Calculated properties

amorphous Ga-Zn-O with Ga:Zn = 5:1, Zn atom (bonded to 4 O; 3.81 Å from the defect) at an O vacancy (charge +2; the missing O was bonded to 3 Ga and 1 Zn; nearest metals Ga at 1.9 Å, Ga at 2.3 Å, Zn at 2.5 Å, Ga at 2.8 Å and Ga at 3.0 Å)
functional: HSE06 on r2SCAN geometries
remark: such values missed their lab check; a learned potential made the glass; includes a lasting rearrangement of the glass
⁶⁷Zn NMR quadrupolar coupling parameter C_Q: -22.1 MHz

gas-phase ion-pair formation e⁻ + Mo(CO)(PMe3) → Mo(CO)⁻ + PMe3⁺ + e⁻
functional: CCSD(T)//ωB97X-D3(BJ)
remark: not checked against measurements; some of this molecule's thresholds have a large triples correction; a ground state's spin is unsure
0 K thermochemical limit for the reaction: 8.56 eV

Sn-doped GaSb (F-43m, 6.25% of Ga sites substituted, 1.1×10²¹ cm⁻³), periodic doping with neutral atoms, cell held at the pristine r2SCAN+rVV10 size and shape
functional: DFT-r2SCAN
remark: not checked against measurements; rough, as the carriers share unlike valleys
calculated strain-induced band-gap shift (dopant lattice strain only): -0.163 eV

H at an interstitial site in amorphous Sn-Zn oxide (Sn:Zn = 1:2 at. ratio), sample #1, 154 atoms
functional: HISS + transition-state theory with r2SCAN prefactors
remark: a learned potential made the glass; the activation energy is too high, to judge by measurements on In-Ga-Zn oxides
activation energy of the defect diffusion coefficient, charge +1, 100–400 °C: 1.34 eV
log10 of the pre-exponential factor of the diffusion coefficient in cm²/s, q = +1, from 100 to 400 °C: -2.0

Si(100)-(2×1):H with H–Si–Si–H dimers, Cl atom (in Cl4HMo; bonded to Mo; 2.3 Å above the adsorbate-free surface's top heavy atom; one of 3 alike) of reacted MoOCl4 (split into Cl4Mo (on H) and O (on Si)), 0.85 nm⁻² coverage
functional: PBEsol ΔSCF on r2SCAN+rVV10 geometries
remark: its lab check passed, but had no case like this; other products may be lower
E_B(Cl 2p3/2) (adsorbate-free surface E_vac = 0, calibrated to one experimental line): 203.74 eV

wurtzite gallium nitride, pair made of a vacant nitrogen site and substitutional arsenic on the nitrogen site, total spin moment of 0 μB in the +1 charge state and 1 μB in the 0 charge state, with a metastable structure in the +1 charge state
functional: r2SCAN + one-dimensional multiphonon theory with HSE06 coupling
remark: such values missed their lab check badly, and real capture can be far faster
electron capture cross-section σ_n at 300 K via direct multiphonon emission, defect charge q = +1 before capture: 5.6e-15 cm²

adsorbate-free Cu (111) facet, Zr atom (bonded to 4 N, and to Cu of the surface) of intact adsorbed Zr(NEtMe)4, 0.67 nm⁻² coverage
functional: r2SCAN ΔSCF on r2SCAN+rVV10 geometries
remark: not checked against measurements; less sure for a transition metal in a compound
core-level Zr 3d5/2 binding-energy shift (relative to Zr bonded to 4 N in gaseous Zr(NEtMe)4, after adding the adsorbate-free surface's work function): 0.22 eV
initial-state part of the Zr 3d5/2 shift (relative to Zr bonded to 4 N in gaseous Zr(NEtMe)4, after adding the adsorbate-free surface's work function): 2.10 eV
final-state (screening) part of the Zr 3d5/2 shift (relative to Zr bonded to 4 N in gaseous Zr(NEtMe)4, after adding the adsorbate-free surface's work function): -1.88 eV

amorphous In-Ga-Zn oxide (In:Ga:Zn = 1:3:2), metal with the most spin at an O vacancy holding one H (charge 0; with one electron trapped on metals)
functional: HSE06 on r2SCAN geometries
remark: not checked against measurements; a learned potential made the glass; this method's Ga and In couplings were 30 to 70% too small in two measured radicals; the isotropic part lacks core polarization; such forms are almost never the stable ones; some sites may ionize in a larger cell; some sites have a separate and much higher structure than the next lower charge's
isotropic ⁶⁹Ga hyperfine coupling, mean over 17 sites where that is Ga: 2206 MHz
min. A_iso(⁶⁹Ga) of 17 sites where that is Ga: 629 MHz
A_iso(⁶⁹Ga), maximum over 17 sites where that is Ga: 3988 MHz
scatter (1σ) of the isotropic ⁶⁹Ga hyperfine coupling over 17 sites where that is Ga: 948 MHz